Computed values

* monoclinic ZrK2F6 (C2/c): DFT (r2SCAN) theoretical largest energy gap near the Fermi level 6.417 eV, theoretical HOMO-LUMO energy gap ΔE_HL 6.417 eV
* YScPd2 (P4/mmm), (110) surface, 4.7 Å film: DFT (LDA) electron work function 3.41 eV
* Sr2AuIn6 (P-3), neutral Sr vacancy, 27-atom cell: DFT (PBEsol) D(E) averaged from about 0.4 eV below to about 0.4 eV above E_F 0.487 states/eV per atom
* tetragonal Ga3Co4Ge (P4/mmm): DFT (r2SCAN) (remark: doubtful) heat of formation -0.13 eV/atom
* hexagonal NbW2TiSe8 (P-6m2), neutral antisite Ti on the W sublattice, relative to the pure elements, supercell of 36 atoms: hybrid DFT (HSE06) (remark: doubtful: it includes the strain energy of another functional's geometry) formation enthalpy -0.89 eV
* tetragonal NiCoMo2(100) surface (I4/mmm), 7.4 Å thin film: DFT (r2SCAN) magnetization M 0.26 μB per atom
* tetragonal GaCuZr4 (P4/mcc): hybrid DFT (HSE06) (remark: doubtful: it includes the strain energy of another functional's geometry) heat of formation -0.26 eV/atom
* orthorhombic Al2MnGe (Cmcm): hybrid DFT (HSE06) theoretical VBM–CBM gap 0.00 eV
* monoclinic HfTlSe2Cl (P21/m): r²SCAN+rVV10 heat of formation -1.41 eV/atom
* tetragonal Fr4OCl2 (I4/mmm): HISS theoretical VBM–CBM gap 1.73 eV
* tetragonal Pb2Lu(100) surface (I4/mmm), 11.5 Å thin film: DFT (PBEsol) D(E) averaged from about 0.2 eV below to about 0.2 eV above E_F 0.864 states/eV per atom
* A15 PbNb3: r²SCAN+SOC D(E) averaged from about 0.4 eV below to about 0.4 eV above E_F 1.094 states/eV per atom
* La2Cu5PdNi4 (Cmmm): DFT (r2SCAN) D(E) averaged from about 0.4 eV below to about 0.4 eV above E_F 0.483 states/eV per atom, excess enthalpy over a mechanical mixture of P6/mmm LaPd3Ni2 and P6/mmm LaCu3Ni2 -24.48 meV per atom
* tetragonal CdNa2SiSe4 (I-4): PET-MAD-S 1.6 (machine-learned potential) (remark: without LO-TO splitting) highest-frequency Γ mode without LO–TO splitting 407 cm^-1
* MnAu7 (I4/mmm): SOGGA D(E) averaged from about 0.4 eV below to about 0.4 eV above E_F 0.406 states/eV per atom, maximum atom-resolved spin moment 4.085 μ_B
* tetragonal PdZr2H2(100) surface (I4/mmm), 4.7 Å thin film: HSE12s+SOC D(E) averaged from about 0.2 eV below to about 0.2 eV above E_F 0.514 states/eV per atom
* TaNbMoP3 (Cm), neutral P vacancy (next to 3 Mo, 2 Nb and 1 Ta), 36-atom cell, from the pure elements: DFT (PBEsol) formation enthalpy 3.93 eV
* tetragonal Co4LaB4(001) surface (P42/n), 5.6 Å thin film: r²SCAN+rVV10 electron work function 4.00 eV
* rhombohedral ordered Sn0.5Ge0.5Te (R3m), nanosheet, 1 monolayer: HSE12s theoretical lowest direct bandgap 1.426 eV
* In2TeS, Se substituting for S in a sheet, 1 in 9: hybrid DFT (HSE06) theoretical largest energy gap near the Fermi level 1.706 eV, theoretical HOMO-LUMO energy gap ΔE_HL 1.706 eV
* CaIrP (I41md), (100) surface, 8.3 Å film: r²SCAN+SOC electron work function 3.27 eV
* PtIr, (001)-oriented slab, t ≈ 8 Å, outermost Ir atoms replaced with Ni: DFT (r2SCAN) electron work function 5.16 eV
* monoclinic Pt2IrMo3(100) surface (P2/m), 14.6 Å thin film: hybrid DFT (HSE06) (remark: doubtful: it includes the strain energy of another functional's geometry) E_surf 2.70 J m⁻²
* cubic Ir6Sc2B (Fm-3m): DFT (PBEsol) heat of formation -0.75 eV/atom